Simulation summary

| formula | theory | remark | log₁₀ of the rate coefficient in cm³ molecule⁻¹ s⁻¹ at 100 °C in the high-pressure limit | log₁₀ of the rate coefficient in cm³ molecule⁻¹ s⁻¹ at 200 °C in the high-pressure limit | log₁₀ of the rate coefficient in cm³ molecule⁻¹ s⁻¹ at 300 °C in the high-pressure limit | log₁₀ of the rate coefficient in cm³ molecule⁻¹ s⁻¹ at 400 °C in the high-pressure limit |
|---|---|---|---|---|---|---|
| vapor-phase oxidative addition (OA) step Ru(CH2CHCHCH2)(CO)2 + HCl → RuH(CH2CHCHCH2)Cl(CO)2 | transition-state theory with Eckart tunneling on PBE0-D3(BJ)//ωB97X-D3(BJ) | the same calculation in ωB97M-V missed its lab check on rates; part of the path wasn't followed, so the barrier may be higher; overstated, as the saddle lies below the reactants; may be far slower at low pressure | -10.8 | -11.4 | -11.7 | -11.9 |